Calculated properties

Task: estimate the r2SCAN result for CdTi3N (space group Pm-3m, No. 221) (spin-paired calculation).
Answer: formation enthalpy -0.90 eV per atom

Task: estimate the r2SCAN+U result for RuCr2O6 (space group P42/mnm, No. 136).
Answer: crystal density 5.58 g cm⁻³, decomposition energy ΔE_d (compound minus competing phases) -11 meV per atom and DOS(E_F) 0.16 per eV per atom

Task: estimate the r2SCAN result for Heusler SnPd2Y.
Answer: electrical resistivity of a square nanowire 8 nm wide at 300 K (r2SCAN) 125.7 μΩ cm

Q: What does BSE on r2SCAN give for (SF3)(BF4) (space group Cc)?
A: The sulfur K-edge XANES linear dichroic signal is 1.37 Mb and the redshift of the first sulfur K-edge peak from the conduction band onset by the Bethe-Salpeter equation is 7.8 eV.

Q: What does Boltzmann equation in r2SCAN give for VO (space group Pmmn, No. 59) (temperature: 300) (remark: without scattering by spins)?
A: The mean phonon thermal conductivity at 300 K calculated with the r2SCAN functional is 48.1 W/(m·K), the lattice thermal conductivity along the least conductive direction at 300 K (BTE, r2SCAN) is 37.48 W/(m·K) and the anisotropy factor κ_lat(max)/κ_lat(min) at T = 300 K from the BTE with the r2SCAN meta-GGA is 1.54.

Task: estimate the r2SCAN result for the (100) face of massicot (PbO).
Answer: γ_surf 0.06 J m⁻²

Task: estimate the HSE06 result for CdGe2Se (space group Pmm2, No. 25).
Answer: theoretical E_g^dir 0.45 eV and crystal density 5.40 g cm⁻³

Task: estimate the r2SCANh result for Mo3Ti4Zn3O20 (space group P2/c, No. 13).
Answer: formation enthalpy -2.52 eV per atom

Task: estimate the r2SCAN+rVV10 result for the (11-26) face of GeSe2 (space group R-3m, No. 166).
Answer: γ_surf 0.22 J m⁻²

Q: What does r2SCAN give for SrNi3As3 (space group Pm-3)?
A: The formation enthalpy is -0.53 eV per atom.

Task: estimate the MPB, on r2SCAN with the gap of HSE06 result for Al4Cu4Si7P12Se4 (space group P-4, No. 81).
Answer: smallest centre-to-centre separation of a waveguide pair at λ = 1310 nm 1026 nm

Task: estimate the r2SCAN with the coupling to phonons result for ThPt (space group Cmcm).
Answer: γ (r2SCAN) 4.02 mJ/(mol K²)

Q: What does r2SCAN give for Sr3Mg2CdZn3Sb6 (space group P2/m)?
A: The crystal density is 5.18 g cm⁻³, the decomposition energy ΔE_d (compound minus competing phases) is 10 meV per atom and the E_coh is 2.69 eV per atom.

Q: What does r2SCAN give for orthorhombic NiGe (space group Pnma)?
A: The RMS Fermi velocity v_F,rms is 7.02 10⁵ m/s, the plasma energy along the a direction is 5.23 eV, the b-axis plasma frequency is 5.48 eV and the c-axis plasma frequency is 4.77 eV.

Task: estimate the HSE06 result for Si5C2N4 (space group P31m, No. 157).
Answer: V/N 10.7 Å^3/atom

Task: estimate the r2SCAN result for MnTiB4 (space group P6/mmm, No. 191).
Answer: crystal density 4.96 g cm⁻³, decomposition energy ΔE_d (compound minus competing phases) 0 meV per atom, E_coh 6.15 eV per atom and DOS(E_F) 0.13 per eV per atom